non-polar orthorhombic (Pbcn) HfO2 with Lu on 3.12% of the cation sites and Nb on 3.12% of the cation sites, stress-free, one quasi-random Hf30LuNbO64 cell
functional: r2SCAN+rVV10
remark: not checked against measurements
shortest edge of the pseudocubic cell: 4.904 Å
middle edge of the pseudocubic cell: 5.205 Å
longest edge of the pseudocubic cell: 5.716 Å

O vacancy with 2 N in place of 2 O beside it near the interface of amorphous SiO2 on amorphous InGaZnO4, 1.2 Å into the amorphous InGaZnO4 from interface 2
functional: DFT-r2SCAN
remark: one site in one model; the glass itself may hold the carrier; the same calculation in HSE06 missed its lab check
transition level above valence band of amorphous InGaZnO4 (+1/0): 0.19 eV